DFT results

O on Mo(110) exposed to 30 L O₂ at 450 K; the mean of r²SCAN and BEEF-vdW; adsorption energy of the last O atoms -3.62 eV; mean O adsorption energy -3.93 eV
surface oxygen on a monolayer Ru film on Pt(111) after 24 × 10⁻⁶ Torr·s of O₂ at 350 K; the mean of r²SCAN and BEEF-vdW; adsorption energy of the last O atoms -2.27 eV; mean O adsorption energy -2.67 eV
oxygen on a monolayer of Pd on Au(111), after 1 L of O2 at 400 K; PET-MAD (a learned potential); adsorption energy of the last O atoms -1.97 eV; mean O adsorption energy -2.36 eV
O on Re(0001) exposed to 30 L O₂ at 400 K; PET-MAD (a learned potential); adsorption energy of the last O atoms -3.50 eV; mean O adsorption energy -4.44 eV
oxygen on a monolayer of Pt on Ir(111), after 300 L of O2 at 250 K; PET-MAD (a learned potential); adsorption energy of the last O atoms -1.02 eV; mean O adsorption energy -1.34 eV
oxygen on Ag(111), after 1000 L of O2 at 250 K; the mean of r²SCAN and BEEF-vdW (remark: a saddle wasn't confirmed); adsorption energy of the last O atoms -0.35 eV; mean O adsorption energy -0.422 eV